Within r2SCAN+rVV10, Ba4AgInSe6 in P21/c is found to have an average Bader volume of Ag of 22.4 Å3, an average Bader volume of Ba of 27.8 Å3, an average Bader volume of In of 19.5 Å3 and an average Bader volume of Se of 36.3 Å3.
Within r2SCAN+rVV10, CrPSe3 in P-1 is found to have an average Bader volume of Cr of 10.8 Å3, an average Bader volume of P of 16.3 Å3 and an average Bader volume of Se of 27.9 Å3.
Within r2SCAN+rVV10, cesium sulfide (Cs2S) in P6_3/mmc is found to have an average Bader volume of Cs of 35.0 Å3 and an average Bader volume of S of 40.7 Å3.
Within DFT (r2SCAN), Sc5Ni2PtIn2 in P4/mbm is found to have an average Bader volume of Sc of 11.8 Å3, an average Bader volume of Ni of 21.6 Å3, an average Bader volume of Pt of 31.2 Å3 and an average Bader volume of In of 29.5 Å3.
BaCu8Mg2V6O26 in Pm was studied in r2SCAN+U, where its average Bader volume of Ba equals 23.9 Å3, its average Bader volume of Cu equals 9.7 Å3, its average Bader volume of Mg equals 4.8 Å3, its average Bader volume of V equals 7.4 Å3 and its average Bader volume of O equals 14.1 Å3.
Within DFT (r2SCAN), Ga3MgEu in I-4m2 is found to have an average Bader volume of Eu of 21.3 Å3, an average Bader volume of Mg of 6.9 Å3 and an average Bader volume of Ga of 25.6 Å3.
Within DFT (r2SCAN), InNi2Ti2 in P4_2/mnm is found to have an average Bader volume of Ti of 10.4 Å3, an average Bader volume of Ni of 16.2 Å3 and an average Bader volume of In of 20.3 Å3.
W2Nb in Fmmm was studied in DFT (r2SCAN), where its average Bader volume of Nb equals 14.9 Å3 and its average Bader volume of W equals 17.3 Å3.
Within DFT (r2SCAN), Cu2Pd2Ce2LaSi4 in Immm is found to have an average Bader volume of La of 21.3 Å3, an average Bader volume of Ce of 20.5 Å3, an average Bader volume of Pd of 23.1 Å3, an average Bader volume of Cu of 14.5 Å3 and an average Bader volume of Si of 19.2 Å3.
Within DFT (r2SCAN), Ga2Au2HfSc in P-6m2 is found to have an average Bader volume of Sc of 11.2 Å3, an average Bader volume of Hf of 14.9 Å3, an average Bader volume of Au of 24.7 Å3 and an average Bader volume of Ga of 16.6 Å3.
VLiTe2 in C2/m was studied in DFT (r2SCAN), where its average Bader volume of Li equals 4.0 Å3, its average Bader volume of V equals 12.3 Å3 and its average Bader volume of Te equals 38.8 Å3.
Within r2SCAN+rVV10, Bi3Zn2Ba2 in Cmcm is found to have an average Bader volume of Ba of 29.0 Å3, an average Bader volume of Zn of 19.2 Å3 and an average Bader volume of Bi of 40.8 Å3.